Calculated properties

We ran r2SCANh on MnNb2O6 (space group Pbcn) and found that its calculated band gap E$_{g}$ is 3.2 eV.